DFT results

An O atom (bonded to 2 In, 1 Ga and 1 Zn; 3.42 Å from the defect) at an O vacancy (charge 0; the missing O was bonded to 2 Ga; nearest metals Ga at 1.7 Å, Ga at 1.7 Å, Zn at 2.7 Å, Ga at 2.9 Å and Zn at 3.1 Å) in amorphous In-Ga-Zn oxide (In:Ga:Zn = 1:4:1) was studied in r2SCAN meta-GGA (remark: such values missed their lab check; a learned potential made the glass), where its ¹⁷O quadrupolar coupling constant C_Q equals -3.31 MHz and its electric-field-gradient (EFG) asymmetry η equals 0.71.